When trigonal ordered Na0.5Li0.5S [P3m1] (biaxial ε∥ = +0.5%, (0001) plane) is calculated with TASK, the effective mass of electrons is 0.70 mₑ.

When orthorhombic Ge2O3 [Cmcm] is calculated with rev-vdW-DF2 (remark: without LO-TO splitting), the top zone-centre optical mode is 651 cm^-1.

When ScMnNi4In2 [R-3m] (+0.75% biaxial strain in the (0001) plane) is calculated with PBE, the (0001) out-of-plane strain is -0.465 %.

When rhombohedral Nb2Ti3N5 [R-3m] (at 6 GPa) is calculated with PBE, the calculated electronic band gap is 0.00 eV.